DFT results

When the reaction Ru(C2H5)Cp(CO)2* → Ru(cyclo[CCHCHCHCH])(C2H5)(CO)2* + H* on Ru(10-15) precovered with 8.9 NH per nm² (supercell area of 1.69 nm²) is calculated with harmonic transition-state theory on RPBE//rev-vdW-DF2 (remark: may be too fast, as any rise to the separated fragments isn't counted), the log₁₀ of the reaction probability per gas-surface collision at 300 °C, without blocking by the layer is -26.1. We ran harmonic transition-state theory on optB88-vdW//rev-vdW-DF2 on the reaction Rh(acac)3* → Rh(CH3C(O)CHC(CH2)O)(acac)2* + H* on Rh(111) precovered with 7.6 H per nm² (1.57 nm² cell, acac: acetylacetonate) (remark: the same calculation in rev-vdW-DF2 missed its lab check on clean surfaces' barriers; any barrier to entering the layer is left out; may be too fast, as any rise to the separated fragments isn't counted) and found that its log₁₀ of the reaction probability per gas-surface collision at 300 °C, without blocking by the layer is 0.0. We ran harmonic transition-state theory on rev-vdW-DF2 on the reaction (CH3)2NNH2* → CH3N(CH2)NH2* + H* on Mo(110) precovered with 1.8 CH2CHCHCH2 per nm² (1.12 nm² cell) (remark: this method missed its lab check on clean surfaces' barriers; any barrier to entering the layer is left out; may be too fast, as any rise to the separated fragments isn't counted) and found that its log₁₀ of the reaction probability per gas-surface collision at 300 °C, without blocking by the layer is 0.0. We ran harmonic transition-state theory on RPBE//rev-vdW-DF2 on the surface reaction Ir(acac)3(ads) → Ir(acac)2(ads) + acac(ads) on Ir(111) at an initial O coverage of 5.0 nm⁻² (1.61 nm² cell, acac: acetylacetonate) (remark: any barrier to entering the layer is left out; DFT didn't follow the whole path; may be too fast, as any rise to the separated fragments isn't counted) and found that its log₁₀ of the reaction probability per gas-surface collision at 300 °C, without blocking by the layer is -35.6. We ran harmonic transition-state theory on r2SCAN+rVV10//rev-vdW-DF2 on C2H4* → CH2CH* + H* on N-precovered Al/Sc-terminated Al3Sc(111) (13.8 N/nm²) (supercell area of 1.16 nm²) (remark: the same calculation in rev-vdW-DF2 missed its lab check on clean surfaces' barriers; the layer has a lower arrangement that the search missed; the barrier may be too high, as the path starts above the reactants' lowest state; the surface itself rearranges; counts from the reactant's rearranged layer; the top may be too high, as its layer is in a higher form than the reactant's; the layer is metastable) and found that its log₁₀ of the reaction probability per gas-surface collision at 300 °C, without blocking by the layer is -3.7. We ran harmonic transition-state theory on r2SCAN+rVV10//rev-vdW-DF2 on *MoO2I2 → *MoO2I + *I on t-MoSi2(112) (tetragonal phase, Si-terminated) (remark: the same calculation in rev-vdW-DF2 missed its lab check on barriers; the barrier may be too low, as DFT didn't follow the whole path) and found that its log10 of the reactive sticking coefficient at 300 °C is 0.0. We ran harmonic transition-state theory on RPBE//rev-vdW-DF2 on the reaction Ru(chd)(CO)3* → Ru(chd)(CO)2* + CO* on Ru/Si-terminated CsCl-type RuSi(110) precovered with 12.9 Si per nm² (1.7 nm² cell, chd: 1,3-cyclohexadiene) (remark: may be too fast, as any rise to the separated fragments isn't counted) and found that its log10 of the reactive sticking coefficient at 300 °C is -24.6. We ran harmonic transition-state theory on optB88-vdW//rev-vdW-DF2 on the reaction Cu(dmap)2* → Cu(CH3N(CH3)CH2CH(CH2)O)(dmap)* + H* on Al-terminated θ-CuAl2(001) precovered with 15.9 Al per nm² (1.83 nm² cell, dmap: 1-dimethylamino-2-propoxide) (remark: the same calculation in rev-vdW-DF2 missed its lab check on clean surfaces' barriers; the surface itself rearranges; only an estimate, as no saddle converged; may be too fast, as any rise to the separated fragments isn't counted) and found that its log10 of the reactive sticking coefficient at 300 °C is 0.0. When the reaction TiCpCl3* → Ti(cyclo[CCHCHCHCH])Cl3* + H* on Si-terminated C54-TiSi2(111) precovered with 8.8 Cl per nm² (supercell area of 1.36 nm²) is calculated with harmonic transition-state theory on r2SCAN+rVV10//rev-vdW-DF2 (remark: the same calculation in rev-vdW-DF2 missed its lab check on clean surfaces' barriers; the barrier may be too high, as the path starts above the reactants' lowest state; the surface itself rearranges; counts from the reactant's rearranged layer; the top may be too high, as its layer is in a higher form than the reactant's; the search may have missed a lower arrangement of the layer; may include a further rebuilding of the surface; may be too fast, as any rise to the separated fragments isn't counted), the log₁₀ of the reaction probability per gas-surface collision at 300 °C, without blocking by the layer is -22.6.